Crystal & Space group & Case & Method & Result \\
\hline
Ag-Zr compound AgZr₃ & I4/mmm & - & r2SCAN & volumetric mass density 7.441 g/cm³; average distance from each atom to its closest neighbor 3.044 Å; unit-cell edge length a 4.305 Å; c-axis length 9.190 Å; Ag-site bond length averaged over the 12 nearest neighbours 3.113 Å \\
Hf4PbSiAs6 & I-42m & - & PET-OMat-S (machine-learned potential) & Hill-averaged shear modulus G_H 48.94 GPa; Hill Young's modulus E_H 127.3 GPa; single-crystal elastic constant C11 228.1 GPa; single-crystal elastic constant C12 27.64 GPa; single-crystal elastic constant C13 63.56 GPa; single-crystal elastic constant C33 192.2 GPa \\
Cs2TeF4Br2 & I4/mmm & - & HSE06 & bulk elastic modulus 11 GPa \\
K2CdHgSb2 & P-6m2 & - & PET-MAD-S 1.6 (machine-learned potential) & single-crystal elastic constant C44 11.70 GPa; Poisson's ratio from the Hill-averaged bulk and shear moduli 0.214; longitudinal wave velocity of the polycrystalline aggregate 3.050 km s⁻¹; transverse sound velocity v_t of the polycrystalline aggregate 1.839 km s⁻¹; Debye temperature Θ_D from the average sound velocity 186.3 K \\
Ag-Cu-Al compound Ag₂CuAl & P4/mmm & - & vdW-DF-cx & V/N 15.2 Å³/atom \\
hafnium zirconium oxide Hf₂Zr₂O & P3̄m1 & - & WC & DOS near E_F (about ±0.2 eV) 0.834 states/eV per atom \\
CdSiF₆ & R3̄ & - & r2SCAN & electron effective mass 0.60 mₑ \\
Ta-Cr-Ir compound Ta₂CrIr & P4/mmm & -1.2% biaxial strain in the (001) plane & r2SCAN & strain along the (001) plane normal 1.508 % \\